Simulation summary

4H-silicon carbide, Rh_Si defect, 4H polytype, charge 0, spin 1/2, on the hexagonal site of Si, about Cs symmetry, nucleus: C with 4 Si at 1.88 to 1.89 Å, 4.77 Å from the atom with the most spin, mean of 2 alike
functional: hybrid DFT (HSE06)
isotropic ¹³C hyperfine coupling constant: 11.1 MHz
axial component b of the carbon-13 hyperfine tensor (A∥ = a + 2b): 1.38 MHz
spin-up minus spin-down electron count in the atom's Voronoi cell: 0.014 electrons
s-orbital spin population in the atom's PAW sphere: 0.002 electrons
PAW-sphere p spin population of the atom: 0.007 electrons